compound	space group	case	functional	result
BaZnGaSn2	I-4m2	-	PBEsol	energy of formation -0.4 eV/atom
Sn2SiGe3	Imm2	-	r2SCAN	lattice constant a 4.164 Å; lattice constant b 4.206 Å; lattice constant c 17.94 Å; density 5.109 g/cm³; mean distance to the nearest neighbour 2.524 Å
trigonal NiPtSb$_2$	No. 164	-	HSE06	density of states within about 0.4 eV of the Fermi level 0.361 states/eV per atom
Zr2MnZn3	R-3m	-	PBEsol+SOC	net moment 0.0 μB/atom
orthorhombic Al$_3$AsBP$_3$	No. 25	(001) plane strained biaxially by -0.75%	r2SCAN	longest distance from As to its first shell of neighbours 2.394 Å; strain normal to the (001) plane 0.586 %
Pd2Ni2GeSi	P4mm	-	r2SCAN	volume 13 Å³/atom
tetragonal AsMo	No. 129	-	r2SCAN	density 9.075 g/cm³; mean distance to the nearest neighbour 2.551 Å; lattice constant a 3.286 Å; lattice constant c 5.791 Å; mean distance from the As site to its 14 nearest neighbours 2.922 Å
cubic CoFeRhSi	No. 216	ε_[001] = +2%, uniaxial	r2SCAN	lowest optical phonon at the zone centre (negative if imaginary) 194.1 cm⁻¹
hexagonal AlNbTi	No. 194	-	PBEsol	density of states within about 0.2 eV of the Fermi level 0.463 states/eV per atom
cubic IrMgRuSn	No. 216	-	HSE06	lowest optical phonon at the zone centre (negative if imaginary) 163.9 cm⁻¹
triclinic Cl$_6$FeLi	No. 2	lattice fixed to that of LiRuCl$_6$	PBEsol	highest zone-centre vibration of the computed cell 337.7 cm⁻¹; largest spin moment on one atom 2.216 μB
tetragonal Cl$_4$Cs$_2$F$_2$Ge	No. 139	at a pressure of 2 GPa	HSE06+BSE	binding energy of the lowest direct exciton 1.502 eV; energy of the lowest bright exciton 3.447 eV; refractive index at 589 nm with excitons 1.771